Calculated properties

Crystal & Space group & System & Method & Energy difference ΔE with respect to the unstrained lattice [meV atom⁻¹] & Mean in-plane normal stress in the tension-positive convention [GPa] \\
\hline
Co9Cu5 & Amm2 & +1.2% biaxial strain in the (001) plane & MEAM (force field) & 2.445 & 2.759 \\